Crystal; System; Method; Remark; Reaction energy E_rxn, non-interacting separate adsorbates [eV]
the reaction Al(N(CH3)2)(Me-amd)* → Al(Me-amd)* + N(CH3)2* on Al/Ru-terminated RuAl(110); Me-amd: N,N'-dimethylacetamidinate; optB88-vdW//rev-vdW-DF2; this method puts whole depositions too far uphill; 0.53